Compound  Space group  Theory  Bulk modulus [GPa]
Sr4ZnCdGe4O2S12  P-4, No. 81  DFT (PBEsol)  47